First-principles data

| Formula | Space group | Method | Remark | Net magnetic moment [μB/atom] |
|---|---|---|---|---|
| Al5NiMg | I4/mmm | r2SCAN meta-GGA | - | 0.00 |
| SnTiY2O6 | P21/m | r²SCAN+rVV10 | - | 0.00 |
| FeI | F-43m | r²SCAN+U+rVV10 | - | 0.00 |
| NH4CrCl3 | Cc | r²SCAN+rVV10 | - | 0.00 |
| PtZnAg2S4 | C2/m | r²SCAN+rVV10 | - | 0.00 |
| Ga2B3 | P-3 | r2SCAN meta-GGA | - | 0.00 |
| BaN2 (barium pernitride) | C2/c | r2SCAN meta-GGA | - | 0.00 |
| CuSeS | Pmn21 | r²SCAN+rVV10 | - | 0.00 |
| NbAg2KSe4 | Ama2 | HSEsol | - | 0.00 |
| 2H-SnS2 | P-3m1 | r²SCAN+rVV10 | - | 0.00 |
| Bi4Sn3Ba3 | Cm | r2SCAN meta-GGA | - | 0.00 |
| FeCoIr2 | I-4m2 | r2SCAN meta-GGA | the magnetic order is undecided | 1.19 |